When Sc4MnZn (P-1) is calculated with r²SCAN, the formation energy from the elements is -0.1 eV per atom. We ran r²SCAN, corrected for spin-orbit coupling on C15 RbBi2 and found that its formation energy from the elements is -0.4 eV per atom. When SbTe (Imm2, #44) is calculated with r²SCAN+rVV10, the formation energy from the elements is 0.0 eV per atom. We ran MS2 on wurtzite InN and found that its formation energy from the elements is 0.1 eV per atom. Experimentally, it has a formation enthalpy of -4.8 kcal/mol (298 K). When Bi2Sb3 (Cm, #8) is calculated with r²SCAN+rVV10, the formation energy from the elements is 0.0 eV per atom. We ran PBE0 on V2GeC (P63/mmc) and found that its formation energy from the elements is -0.6 eV per atom. We ran r²SCAN on Y3Al2Ge2 (Immm, #71) and found that its formation energy from the elements is -0.8 eV per atom. We ran r²SCAN on Ba4Pt2Zn3 (C2/m, #12) and found that its formation energy from the elements is -0.5 eV per atom. When Ca6Si2N (Fm-3m, #225) is calculated with r²SCAN, the formation energy from the elements is -0.6 eV per atom. When SrLaGa (Cmcm, #63) is calculated with r²SCAN, the formation energy from the elements is -0.4 eV per atom. We ran r²SCAN on FeNi2Pd9 (P4/mmm, #123) and found that its formation energy from the elements is 0.0 eV per atom. We ran r²SCAN+rVV10 on K6OBr3 (R-3c, #167) and found that its formation energy from the elements is -1.5 eV per atom. When Ba2As (Cmce, #64) is calculated with r²SCAN+rVV10, the formation energy from the elements is -1.1 eV per atom.